MnRa₂S₃ (space group Pnma, #62) / r2SCAN+rVV10 / free path beyond which half of the heat is carried at 300 K by the Boltzmann equation in r2SCAN 55.4 nm / share of the heat-carrying phonons' scattering that is by four-phonon collisions at 300 K by the Boltzmann equation in r2SCAN 5.5 %
BiSr₂TlO₆ (space group C2/m, #12), (112̄) slab / r²SCAN / surface energy 0.89 J/m²
LiBC (space group P6₃/mmc, #194) / r²SCAN / volume 7.6 Å³ per atom
MgCdZn2Te4 (space group I-4) / MPB, on r2SCAN with the gap of HSE06 / shortest wavelength at which a waveguide's dispersion is anomalous 832 nm
BaN₃Cl (space group P2₁/m, #11) / r2SCANh / electronic permittivity 3.02 / lowest optical vibration at Γ 64 cm⁻¹ / highest vibration at Γ, with the longitudinal shift 2242 cm⁻¹
Cd3Te2Se (space group Imm2) / r2SCAN+rVV10 / shear modulus 14 GPa / Young's modulus 38 GPa
Cd₄Er (space group Imma, #74) / r²SCAN / density 9.01 g/cm³ / energy above competing phases 24 meV/atom / states at Fermi level 0.55 per eV per atom
Nb₃B₄ (space group Immm, #71), (114) slab / r²SCAN / work function 3.80 eV; vs observed: Nb3B4 (Immm): work function = 3.89 eV (298 K)